Computed values

formula  symmetry  system  theory  softest optical mode frequency at q = 0 (negative if unstable) [cm^-1]
CaCdI4  P2/m  -  PBE+D4  40.74
rhombohedral Hg$_{5}$SSe$_{2}$Te$_{2}$  R3m  -  PET-OMAD-S (machine-learned potential)  13.87
trigonal PbSiC$_{2}$  P3m1  -  r2SCAN+rVV10  141.9
trigonal Ta$_{2}$NbO$_{6}$  P$\bar{3}$m1  +2.4% biaxial strain parallel to (0001)  r2SCAN  -177.0
tetragonal CoFeMn  I4mm  -  MACE-MPA-0 (machine-learned potential)  129.5
tetragonal TiHf$_{3}$CN$_{3}$  I4mm  -  MACE-MPA-0 (machine-learned potential)  132.2
Ge$_{2}$PBr  -  freestanding sheet, biaxial in-plane strain ε = -1%  LDA  40.76
trigonal GaCaLiAs$_{2}$  P3m1  (0001)-plane biaxial strain: -3.6%, cell clamped out of plane  SevenNet-l3i5+D3(BJ) (machine-learned potential)  86.76